First-principles data

We ran r2SCAN ΔSCF on r2SCAN+rVV10 geometries on an O atom (bonded to C and Hf, and to Ti of the surface; one of 4 alike) of intact adsorbed Hf(OMe)4 on clean TiN(100) slab (surface coverage 0.86 nm⁻²) (remark: not checked against measurements) and found that its initial-state part of the O 1s shift (relative to O bonded to C and Hf in gaseous Hf(OMe)4, after adding the adsorbate-free surface's work function) is 0.50 eV.
When the elementary step SiBrN(CH₃)₂* → SiN(CH₃)₂* + Br* on the Si-terminated (210) surface of TiSi (cell with b < c < a) is calculated with harmonic transition-state theory on rev-vdW-DF2 (remark: this method missed its lab check on barriers), the log10(kf/s⁻¹) at 200 °C is 12.3, the log10(kf/s⁻¹) at 300 °C is 12.3, the log10(kf/s⁻¹) at 400 °C is 12.4 and the lg(k_rev/s⁻¹) at 300 °C, site-normalised, unit coverages is 11.9.